Calculated properties

With HSE06, we obtain for ZnVCl4 (space group P2/m) a maximum absolute site-projected moment within V spheres of 2.48 Bohr magnetons.
With r2SCAN, we obtain for SrRhZn2 (space group R-3m) a reflectance dip wavelength of 440 nm and a R at the reflectance dip of 55 %.
With r²SCAN+rVV10, we obtain for YCuMnTe3 (space group Cmcm) a CB effective mass mn* within the layers of 0.39 m_0, an electron effective mass mn* (density of states) of 1.3 m_0, an effective density of states in the conduction band at 300 K of 3.8e+19 per cm³, a splitting between the lowest CB and the next like-spin CB of 0.29 eV, an effective mass of holes of 0.54 m_0 and an in-plane hole effective mass of 0.36 m_0.
Calculations on NiRuGa2 (space group Fm-3m) with r2SCAN yield an interband ε2 at 3 eV of 12 and an interband ε2 at 5 eV of 6.7.
Calculations on ScRuRhAl (space group Pmmm) with r2SCAN yield a Bader partial charge averaged over Sc sites of 1.53 e, a Bader partial charge averaged over Ru sites of -1.62 e, a Bader partial charge averaged over Rh sites of -1.60 e and a Bader partial charge averaged over Al sites of 1.69 e.
With r²SCAN + spin-orbit coupling, we obtain for Zn8Se7S (space group F-43m) a spin-orbit splitting energy Δ0 of the valence band of 0.35 eV, a valence-band spin splitting of 0.00 meV and a conduction-band spin splitting Δc of 0.00 meV.
Calculations on Cs2Ce2PaS6 (space group C2/m) with r²SCAN+rVV10 shifted to the HSE06 gap yield a RI (long-wavelength limit) of 2.09, a high-frequency relative permittivity of 4.36, a RI at 589 nm of 2.19, a zero-frequency electronic birefringence Δn(0) of 0.167, an optical anisotropy Δn (589 nm) of 0.222 and a direct absorption edge (α = 1 μm⁻¹) of 1.98 eV.
With r2SCAN, we obtain for Y3Ir2Zn (space group P4/mmm) a Bader partial charge averaged over Y sites of 1.64 e, a Bader partial charge averaged over Ir sites of -1.89 e and a Bader partial charge averaged over Zn sites of -1.13 e.